Ba2NiCoO6 (P-3m1, no. 164) | DFT (r2SCAN) | density 6.12 g/cm³ | energy above competing phases 5 meV/atom | cohesive energy 5.05 eV/atom
MgSnF6 (R-3) | DFT (r2SCAN) | density 3.98 g/cm³ | energy above competing phases -94 meV/atom | cohesive energy 4.45 eV/atom
RbScHf2O6 (P-3m1) | hybrid DFT (HSE06) | calculated least direct gap 5.66 eV
NaCaMnF6 (P21) | r2SCAN+U+rVV10 (remark: the magnetic order is undecided) | largest atomic moment 3.25 μB | magnetisation 0.00 T | lead of parallel spins over the best other order 0.0 meV per magnetic atom
SrAl2O4 (P6322, no. 182) | DFT-PBE | formation energy -3.0 eV per atom [observed: SrAl2O4 (SOL-A): formation enthalpy = -559.4 kcal/mol (298 K)]
Al3AsO6 (R-3, no. 148) | r2SCAN+rVV10 | net magnetic moment 0.0 μB per atom
Mn2PtBe2 (Cmmm, no. 65) | r2SCAN+rVV10 | formation energy -0.3 eV per atom
BaSrNCl (R-3m, no. 166) | r2SCAN+rVV10 | net magnetic moment 0.0 μB per atom